crystal  symmetry  case  functional  remark  equilibrium activation energy of diffusion by C vacancies, from its most stable site (Hf-rich) [eV]  equilibrium activation energy of diffusion by C vacancies, from its most stable site (C-rich) [eV]
hafnium carbide (HfC)  Fm-3m, no. 225  Au dissolved, rich limits set by the pure elements or spontaneous vacancies, ignoring other compounds  PBEsol on r2SCAN geometries  the same calculation in r2SCAN missed its lab check  3.62  4.84